First-principles data

1. Fe3B (I-42m), -3% biaxial strain in the (001) plane: DFT-HSE06 density of states within about 0.4 eV of the Fermi level 0.289 states/eV per atom, spin polarisation near the Fermi level -22.26 %, largest spin moment on one atom 2.780 μB
2. Al<sub>3</sub>Sc<sub>2</sub>SiGe (P-1), P-1-ordered, unlike-pair fraction 100%: DFT (LDA) density of states within about 0.4 eV of the Fermi level 0.311 states/eV per atom